DFT results

| Compound | Symmetry | Case | Method | Remark | Result |
|---|---|---|---|---|---|
| Sn<sub>2</sub>CGe | P3m1 | - | PET-OMat-S (machine-learned potential) | - | V/N 23 Å3/atom |
| Ta2NbC3 | P-62c | - | r2SCAN | - | ΔH<sub>f</sub> -0.2 eV/atom |
| Mn-Co-Ni compound MnCoNi | P3m1 | - | MACE-MPA-0 (machine-learned potential) | - | ΔH<sub>f</sub> 0.1 eV/atom |
| Ti3Al5 | Pmmm | - | MACE-MPA-0 (machine-learned potential) | - | V/N 16 Å3/atom |
| Au-Pb compound AuPb<sub>4</sub> | Ccce | started as Ccce | PBEsol | - | unit cell dimension a 6.902 angstrom; cell parameter along the b axis 12.07 angstrom; c 6.775 angstrom; ρ 12.07 g/cm^3; mean nearest-neighbour distance 2.936 angstrom; minimum distance from Au to any other atom 2.936 angstrom |
| CuAu-ordered AlGaN<sub>2</sub> | - | - | LDA | - | conduction-band effective mass 0.26 m_0 |
| CsTlF<sub>3</sub> (cesium thallium fluoride) | Fm-3m | - | PBEsol | - | hole effective mass m<sub>h</sub>* harmonically averaged over directions 0.917 m_0 |
| CuLiB<sub>2</sub>Si<sub>2</sub> | P-3m1 | - | TPSS | doubtful: it includes the strain energy of another functional's geometry | ΔH<sub>f</sub> 0.1 eV/atom |
| Rh-Cu-Al compound RhCuAl<sub>2</sub> | P4mm | - | PET-MAD-S 1.6 (machine-learned potential) | - | V/N 14 Å3/atom |
| silicon-II | - | +1.5% uniaxial strain along [110] | GFN1-xTB (tight binding) | - | DOS within ~0.2 eV of E<sub>F</sub> 0.531 states/eV per atom; Fermi-surface average of v<sub>F</sub> 8.149 10⁵ m/s; E<sub>strain</sub> 2.219 meV/atom; uniaxial tensile stress (negative in compression) 2.951 GPa |
| In<sub>3</sub>GaAs<sub>2</sub>Bi<sub>2</sub> | P-4m2 | - | MACE-MPA-0+D3(BJ) (machine-learned potential) | - | ΔH<sub>f</sub> 0.0 eV/atom |
| CsGaF<sub>4</sub> (cesium gallium fluoride) | I-4m2 | - | RPBE | - | ΔH<sub>f</sub> -2.6 eV/atom |